Computed values

RPBE on r2SCAN+rVV10 geometries gives a shorted capacitor of polar (Pca21) Hf0.5Zr0.5O2 (111) between Ru(0001) electrodes (6 cation planes thick, ordered alloy, hcp Ru strained to fit the film, abrupt single-domain model, polarization counted from cubic fluorite, with 1/2 H added for each outermost cation at its top interface, at the bottom electrode) (remark: the same calculation in r2SCAN+rVV10 missed its lab check; includes any change in the interface's bonding) a change in electron Schottky barrier height on polarization reversal (P away from minus toward the electrode) of -0.17 eV.

DFT (LDA) gives brookite TiO2 with 3 Ti replaced by Zr in a cell of 8 formula units (one quasi-random structure, cell and atomic positions fully optimized) (remark: the same calculation in r2SCAN+rVV10 missed its lab check; the brookite cell is partly reconstructed; these methods wrongly put other TiO2 phases below rutile; the brookite cell's phonons weren't tested) an E − E_rutile of -61.9 meV per formula unit.

r2SCAN+rVV10 gives the reaction Si-N + NH3 → Si-NH2 + H-N of one molecule with one Si-N bond in silicon-rich hydrogenated amorphous silicon nitride (SiN:H) with 13% H (modelled as Si52N56H16) (at one 1.75 Å bond picked for a low transition state, with the attacked Si bonded to 3 N and 1 Si, and the leaving N to 1 H and 2 Si at angles of 109° and 123° to the bond) (remark: the glass is a bond-switching model; the attacked bond doesn't fully break) a zero-point vibrational energy (ZPVE) correction to the saddle-point energy relative to the free molecule and the gas-free glass of 0.00 eV and a ZPE-corrected minus uncorrected reaction energy (both measured from the free gas and the empty glass) of 0.13 eV.

harmonic transition-state theory on rev-vdW-DF2 gives cyclo[CH2CH2CHCHCH2CHCHCH]* + * → cyclo[CH2CHCHCH2CHCHCHCH]* + H* over Cu(111) (remark: this method missed its lab check on barriers) a log10(k_f/s⁻¹) at 200 °C of 5.3, a log10(k_f/s⁻¹) at 300 °C of 6.6, a log10(k_f/s⁻¹) at 400 °C of 7.6 and a log₁₀(k_−1/s⁻¹), reverse step, per site with θ = 1 for each reacting adsorbate, T = 300 °C of 8.6.

r2SCAN+rVV10 predicts that the reaction WF6 → WF5* + F* on clean Co(0001) (slab cell with a surface area of 0.84 nm²) has a d_TS(W–F) of the bond cleaved in the reaction of 2.77 Å, a minimum possible magnitude of the transition state's imaginary frequency of 102 cm^-1 and a ΔZPE‡ relative to the separated reactants of -0.03 eV.

rev-vdW-DF2 predicts that CO on N-precovered Ru(0001) (3.9 N/nm²) (lateral cell area: 1.02 nm²) (remark: this method missed its lab check on clean surfaces; the search may have missed a lower arrangement of the layer) has an E_ad (negative = bound) of -1.88 eV and a change in adsorption energy relative to the clean surface (positive = weaker binding) of 0.14 eV.

hybrid DFT (HSE06) gives N on O's site next to N on O's site in alpha-Al2O3 (R-3c) (charge +2, spin 1, about C1 symmetry, nucleus: N with 1 N at 1.28 Å and 3 Al at 1.94 to 2.25 Å, part of the defect and with the most spin) an integrated p spin density inside the atomic PAW sphere of 0.536 electrons.

HSE06 on r2SCAN+rVV10 geometries predicts that 2H-MoS2 (P63/mmc) with V on 12.5% of the Mo sites (2.3×10²¹ cm⁻³) (bulk layered crystal, periodic array of neutral dopants, at the undoped r2SCAN+rVV10 lattice, no spin-orbit coupling) (remark: this method missed its lab check; the band is ill-defined at some k-points) has an optical effective mass of holes m*_opt of 0.860 mₑ and a bare plasma frequency ω_p of 1.92 eV.

rev-vdW-DF2 gives the Mo_5 cluster on a 1T-PtSe2 monolayer (no reaction with the surface) (remark: the same calculation in r2SCAN+rVV10 missed its lab check; rests on an intact structure that is metastable against reacting with the surface; the flat form isn't level) an energy of the heaped or upright form less the flat-lying form of -1.17 eV.

DFT (r2SCAN) gives ZrO2:Ti (6.25 cat%) in the monoclinic P21/c phase (ε_xx = ε_yy = -1% referred to the polar phase's (001) plane, this phase's own lowest-energy orientation, one SQS realization, Zr30Ti2O64) (remark: not checked against measurements) an ε_r^S (static, mean) of 21.0, a static permittivity normal to the film at fixed strain, with its long axis along the film's normal and its twofold axis in the film's plane of 17.2, a mean high-frequency relative permittivity of 4.99, a lowest eigenvalue of the clamped static dielectric tensor of 16.7, a second-largest principal static permittivity at constant strain of 22.9 and an ε_max^S (static, largest principal value) of 23.5.

DFT (PBEsol) predicts that a substitutional Sb atom in bcc Nb (remark: this method missed its lab check) has a principal value of the isotropic elastic dipole tensor, P (positive = expansive) of 2.7 eV.

optB88-vdW//rev-vdW-DF2 gives the reaction Ti(N(CH3)2)* + H* → Ti* + HN(CH3)2* on Al-terminated γ-TiAl(110) (remark: the same calculation in rev-vdW-DF2 missed its lab check; the saddle is only one stage's, and another may be higher; DFT didn't follow the whole path) an activation barrier from reactants adsorbed at infinite separation of 1.41 eV.

DFT (r2SCAN) gives Al substituting for Co at the Σ5 (310)[001] symmetric tilt grain boundary in fluorite CoSi2 (solute at its minimum-energy site, area per solute 0.89 nm²) a nearest Co neighbour distance from the Al solute of 2.44 Å, a nearest Si neighbour distance from the Al solute of 2.45 Å, a net atomic charge of the Al solute (Bader) of 2.06 e and a V_Vor(Al solute) of 14.2 Å^3.

r2SCAN+rVV10//rev-vdW-DF2 gives CH3CHCH* dissociation to CH3CCH* + H* on the IrAl(110) surface exposing both Al and Ir (remark: not checked against measurements) a reaction energy with each species adsorbed separately of -0.72 eV.

LAK on r2SCAN geometries predicts that a Zn atom (bonded to 5 O; to 4 O without the defect; 3.73 Å from the defect) at interstitial H (charge -1; as a hydroxyl; nearest metals Ga at 2.5 Å, Ga at 2.6 Å, In at 2.7 Å, In at 2.7 Å and In at 2.8 Å) in In-Ga-Zn oxide (amorphous, 2:1:1 metal atomic ratio) (remark: such values missed their lab check; a learned potential made the glass; metals trap two of the electrons, and in HSE06 such forms are almost never as stable as charge +1; includes a lasting rearrangement of the glass) has a ⁶⁷Zn C_Q of 18.5 MHz.

harmonic transition-state theory on RPBE//rev-vdW-DF2 gives the reaction CH3NH2* → CH3NH* + H* on Ni/Si-terminated NiSi(010) (axes b < a < c) a log10(k_f/s⁻¹) at 200 °C of 6.2, a log10(k_f/s⁻¹) at 300 °C of 7.3, a log10(k_f/s⁻¹) at 400 °C of 8.1, a log₁₀(k_−1/s⁻¹), reverse step, per site with θ = 1 for each reacting adsorbate, T = 300 °C of 5.5 and a log10 of the reactive sticking probability at 300 °C of -3.7.